Crystal & Symmetry & Method & Result \\
\hline
Sr$_{2}$YTaO$_{6}$ (strontium yttrium tantalate) & C2/m & r2SCAN shifted to the HSE06 gap & static refractive index n(0) 1.95; ion-clamped dielectric constant 3.82; refractive index at a wavelength of 589 nm 1.99; birefringence in the long-wavelength limit 0.019; refractive-index anisotropy at 589 nm 0.020; Abbe no. 39 \\
NaUF6 & Fm-3m & r2SCAN+U & average net Bader charge per Na atom 0.92 e; average net Bader charge per U atom 3.18 e; average net Bader charge per F atom -0.68 e \\
La$_{4}$N$_{2}$Te$_{3}$ & Pnma & r2SCAN+rVV10 & formation energy from the elements -1.93 eV/atom \\
Ba$_{2}$MoN$_{3}$ & Cmce & DFT (r2SCAN) & dip position in the reflection spectrum 530 nm; dip reflectance 17 % \\